- RbTaBr6 in R-3m: HSE06 hybrid DFT (remark: doubtful: two programs disagree under PBEsol) hole mass (harmonic mean over directions) 1.772 m_e
- PbBa$_{4}$O$_{5}$ in I4/m: DFT (PBEsol) hole mass (harmonic mean over directions) 0.779 m_e, shear modulus (Hill average) 37.86 GPa, Young's modulus (Hill average) 98.35 GPa, elastic constant C11 138.9 GPa, elastic constant C12 55.74 GPa
- BaLi$_{2}$SiO$_{4}$ in I$\bar{4}$2m, -2% biaxial strain in the (100) plane: r2SCAN+rVV10 (remark: doubtful) hole mass (harmonic mean over directions) 1.178 m_e
- Ga$_{2}$YAg$_{3}$Se$_{6}$ in I$\bar{4}$: DFT (PBEsol) hole mass (harmonic mean over directions) 1.398 m_e
- 1T-PtS2 in P-3m1, +1% biaxial strain in the (10-10) plane: rVV10 (remark: doubtful) hole mass (harmonic mean over directions) 0.749 m_e
- RhPbRbF$_{6}$ in F$\bar{4}$3m, at 6 GPa: DFT (PBEsol) (remark: doubtful) hole mass (harmonic mean over directions) 4.495 m_e
- La2OSeF2 in R-3m: AM05 hole mass (harmonic mean over directions) 1.196 m_e
- AlBa$_{3}$O$_{4}$F in I4/mcm, on the lattice of Sr3AlO4F: DFT (PBEsol) hole mass (harmonic mean over directions) 2.106 m_e
- H4GeNI3 in R3: r2SCAN+rVV10 (remark: doubtful: it relaxed to a cell whose proportions differ from the given one's by over 8%) hole mass (harmonic mean over directions) 0.130 m_e, median energy of the optical transitions 3.470 eV
- WNb$_{2}$HfO$_{10}$ in P4, at 10 GPa: MS-PBEl (remark: doubtful) hole mass (harmonic mean over directions) 0.563 m_e
- GaAl$_{3}$O$_{4}$ in C2, -2% biaxial strain in the (001) plane: DFT (PBEsol) hole mass (harmonic mean over directions) 1.004 m_e, median energy of the optical transitions 6.578 eV, energy relative to the unstrained cell 10.34 meV/atom, mean in-plane stress, positive in tension -6.357 GPa
- BiSc$_{2}$LiO$_{6}$ in R3, -1.5% biaxial strain in the (0001) plane: DFT (PBEsol) (remark: doubtful) hole mass (harmonic mean over directions) 1.849 m_e